Calculated properties

At the r2SCAN level, popovite (As2Cu5O10) shows a mean O 1s core-level shift due to screening of 1.34 eV.
At the r2SCAN level, AsO10V3 (P-4m2) shows a mean O 1s core-level shift due to screening of 1.20 eV.